According to rev-vdW-DF2//r2SCAN+rVV10, the reaction O-SnI3* + H2O → O-SnI2(OH)* + HI (co-reactant's ligand exchange; following O-H* + SnI4 → O-SnI3* + HI; the grafted Sn is bonded to one O and one OH of the surface) on hydroxylated In<sub>2</sub>O<sub>3</sub> (bixbyite) (111), 3.4 bridging OH/nm^2 (1.78 nm² supercell) (remark: not checked against measurements) has a reactant adsorption energy (negative if bound) of -0.93 eV, an energy change on going from the separated reactants to the separated products of 0.75 eV, an energy change from separated reactants to products still adsorbed on the surface of 0.35 eV and a desorption energy of the gaseous product of 0.40 eV.
At the rev-vdW-DF2//r2SCAN+rVV10 level, the etch step *InCl + Cl2(g) → *InCl-Cl + Cl (on 1 P), where Cl is shared with In (Cl2 splitting its Cl-Cl bond; once the site has reacted with 1 Cl2) on clean (110) surface of InP (1.47 nm² supercell) (remark: not checked against measurements) shows a reactant adsorption energy before reaction (negative means binding) of -0.75 eV and an energy of the product relative to the separated reactants of -2.27 eV.